| Compound | Case | Method | Bond distance R(O–H) [Å] | Bond distance R(O–Si) [Å] | Surface–adsorbate O–In bond length [Å] | H···O distance of the donated hydrogen bond [Å] |
|---|---|---|---|---|---|---|
| silanol-terminated SiO₂ (α-cristobalite, (101) face) with 4.9 single ≡Si–OH sites per nm² | surface O atom (bonded to H and Si, and to In of the adsorbate; donating an H bond to O; 0.1 Å below the adsorbate-free surface's top heavy atom) beside intact adsorbed InI3, coverage 0.61 × 10¹⁴ cm⁻² | r²SCAN+rVV10 | 0.98 | 1.67 | 2.26 | 2.08 |